ZrSc2N3 (11-20) in P-3m1, No. 164 (9.5 Å slab) was studied in DFT (r2SCAN), where its mean nearest-neighbour (NN) spacing equals 2.150 Å, its extent of the slab's atomic coordinates along the surface normal equals 7.808 Å and its shortest nearest-neighbor distance equals 2.089 Å.
The V(N)[0] defect (site 4 of 5) in ordered In0.4Al0.6N in R3m, No. 160 (40 atoms/cell) was studied in hybrid DFT (HSE06) (remark: doubtful), where its computed largest energy gap near the Fermi level equals 1.777 eV and its total spin moment per cell equals 1 Bohr magnetons.
Within DFT (PBEsol), a neutral S vacancy in ZrAsS in C2/m (30-atom cell, from the pure elements) is found to have a defect formation enthalpy ΔHf of 3.20 eV.
Within DFT (r2SCAN), NiHf4Ge in I422, No. 97 is found to have a theoretical density of 12.66 g/cm³, a mean nearest-neighbour (NN) spacing of 2.729 Å, an average distance from Ge to its 10 nearest neighbors of 2.746 Å and an average distance from Ni to its 10 nearest neighbors of 2.746 Å.